{"formula": "KAuS", "sg": "Cmcm", "case": "(100) surface, 6.3 Å film", "xc": "DFT (PBEsol)", "E_vac − E_VBM [eV]": 4.64}
{"formula": "InAlP2", "sg": "P-4m2", "case": "Pb substituting for In, 1 in 8", "xc": "DFT (PBE)", "total spin magnetic moment of the cell [Bohr magnetons]": 0.925, "largest atomic spin magnetic moment [Bohr magnetons]": 0.091}